According to PET-OMAD-S (machine-learned potential), kesterite-type SnCu2MgSe4 has an E_f of -0.5 eV per atom.

According to WC, VLaNO (space group P4/mmm) (remark: doubtful: it includes the strain energy of another functional's geometry) has an E_f of -1.5 eV per atom.

According to LDA, C24H12Br6 (space group P-1) (remark: doubtful: it includes the strain energy of another functional's geometry) has an E_f of 0.1 eV per atom.

According to PET-MAD-S 1.6 (machine-learned potential), TiReSe4 (space group Cmmm) has an E_f of -0.5 eV per atom.